Simulation summary

Within DFT (r2SCAN), BaAu5 (No. 155) is found to have a colour parameter L* of 77, an a* coordinate in CIELAB color space of 3, a yellowness (b*) of 12 and a C*ab of 13.

Within DFT (r2SCAN), CaZnTi2O6 (No. 15) is found to have a 46 component of the elastic stiffness tensor in Voigt notation of 7.6 GPa.

Within r2SCAN+U, CrSO4 (No. 63) is found to have a mass density of 3.40 g/cm³.

V4CoPt5 (No. 47) was studied in DFT (r2SCAN), where its cell volume per atom equals 14 Å3/atom.

Within DFT (r2SCAN), Ti2WAl (No. 225) is found to have a plasma frequency ωp of 3.57 eV, an RMS Fermi velocity of 3.14 ×10⁵ m/s and a ρ·λ of 13.1 ×10⁻¹⁶ Ω m².

Within DFT (r2SCAN), YMgSn2 (P4/mmm) is found to have a free-carrier plasma energy without interband screening of 6.61 eV, a smallest principal Drude plasma energy ħω_p of 5.69 eV, an energy of the lowest-lying plasmon of 13.58 eV, a negative of the ratio of the real to the imaginary part of the permittivity at 633 nm of 0.61, a solar absorptance at zero transmittance of 29 % and a visible transmittance T_vis at a film thickness of 10 nm of 28 %.

YSc3Hf (No. 51) was studied in DFT (r2SCAN), where its mean Bader effective charge QB of Y equals 0.13 e, its mean Bader effective charge QB of Sc equals 0.52 e and its mean Bader effective charge QB of Hf equals -1.70 e.

Na2PbMnBr8 (No. 10) was studied in r2SCAN+U+rVV10, where its magnetic moment per atom equals 0.3 Bohr magnetons per atom.

C18H17N3S2 (No. 4) was studied in r2SCAN+rVV10, where its E_hull equals 206 meV/atom, its energy of cohesion equals 4.97 eV/atom and its mass density equals 1.43 g/cm³.

Within DFT (r2SCAN), Pd15Bi4Sb (No. 123) is found to have a partial DOS of Pd 4d states at EF per eV and Pd atom of 0.71, a partial DOS of Bi 6s states at EF per eV and Bi atom of 0.058, a partial DOS of Bi 6p states at EF per eV and Bi atom of 1.13, a partial DOS of Sb 5s states at EF per eV and Sb atom of 0.050 and a partial DOS of Sb 5p states at EF per eV and Sb atom of 0.98.

Rh3PtGe2 (No. 26) was studied in DFT (r2SCAN), where its interband ε2 at 0.5 eV equals 58, its interband ε2 at 0.75 eV equals 47, its interband ε2 at 1 eV equals 40, its interband ε2 at 1.25 eV equals 39, its interband ε2 at 1.5 eV equals 33 and its interband ε2 at 2 eV equals 21.

Within DFT (r2SCAN), Cs2KScF6 (Fm-3m) is found to have a first-neighbor distance r(Sc–F) of 2.02 Å, a first-neighbor distance r(K–F) of 2.57 Å and a first-neighbor distance r(Cs–F) of 3.26 Å.